compound; space group; method; spin magnetization μ₀M [T]; lab value
Mn₃Zn₂Ga₂; #12; r²SCAN with spin–orbit coupling; 1.19; -
GaCr2Te4; Fd-3m; r²SCAN with spin–orbit coupling; 0.41; -
Cr₃S₄; #227; r²SCAN with spin–orbit coupling; 0.92; -
VFe₂Ni; #123; r²SCAN with spin–orbit coupling; 0.72; -
Fe₆Ge₂N; #123; r²SCAN with spin–orbit coupling; 0.69; -
Mn₂Fe₃; #123; r²SCAN with spin–orbit coupling; 0.47; -
Fe3Rh; Fm-3m; r²SCAN with spin–orbit coupling; 2.22; Fe0.75Rh0.25 (alloy): saturation moment per atom 2.39 μB (0 K)
MnNi₉Al₂; #123; r²SCAN with spin–orbit coupling; 0.64; -
MgCo₄Zn₈; #139; r²SCAN with spin–orbit coupling; 0.36; -
ScFe₄Sn; #216; r²SCAN with spin–orbit coupling; 1.29; -
Fr₂MnF₆; #225; r²SCAN with spin–orbit coupling; 0.18; -
ZrCo₄In; #216; r²SCAN with spin–orbit coupling; 0.91; -
ZrFe₄Cu; #216; r²SCAN with spin–orbit coupling; 1.29; -
GdYV2O8; I-4m2; r²SCAN with spin–orbit coupling; 0.50; -
ZrFe10B3; Fm-3m; r²SCAN with spin–orbit coupling; 1.73; -
Fe₂RhGa; #216; r²SCAN with spin–orbit coupling; 1.28; -